{"compound": "Mg2NiSi", "space_group": "P63/mmc", "method": "DFT-HSE06", "computed band gap [eV]": 0.00}
{"compound": "SrAu2Zn2", "space_group": "I4/mmm", "method": "DFT-r2SCAN", "plasma frequency [eV]": 5.92, "rms Fermi velocity [×10⁵ m/s]": 8.46, "resistivity times mean free path [×10⁻¹⁶ Ω m²]": 12.9, "lowest plasma frequency [eV]": 4.97, "highest plasma frequency [eV]": 6.34, "resistivity times mean free path along best axis [×10⁻¹⁶ Ω m²]": 10.9}
{"compound": "RbBa(BF4)F2", "space_group": "P1", "method": "r2SCAN shifted to the HSE06 gap", "refractive index at 589 nm (nearly perpendicular to the ab plane)": 1.44, "refractive index at 589 nm (at 41° from b)": 1.45, "refractive index at 589 nm (at 40° from a)": 1.45}
{"compound": "Zn7Ga", "space_group": "I4/mmm", "method": "DFT-r2SCAN", "mean Bader basin volume (Zn) [Å³]": 14.4, "mean Bader basin volume (Ga) [Å³]": 16.6}